Calculated properties

With DFT-PBEsol, we obtain for Zn2Ge (space group Fm-3m) (on the lattice of Zn2Si) a density of electronic states g(E) within roughly 0.2 eV on either side of the Fermi level of 0.195 states/eV per atom and a Fermi-surface average of v_F of 10.38 10⁵ m/s. With DFT-PBEsol, we obtain for Bi3CsSn4 (space group P4/mmm) a calculated bandgap energy of 0.0 eV. Calculations on TiRhAs (space group F-43m) (-1% uniaxial strain along [111]) with DFT-PBEsol yield a calculated E_g (direct) of 1.728 eV. Calculations on MoTa2W4 (space group R-3m) (uniaxial strain ∥ [0001]: -0.8%) with PET-MAD-S 1.6 (machine-learned potential) yield an E(ε) − E(0) of 0.849 meV atom⁻¹ and a σ_uniaxial (tensile > 0) of -2.086 GPa.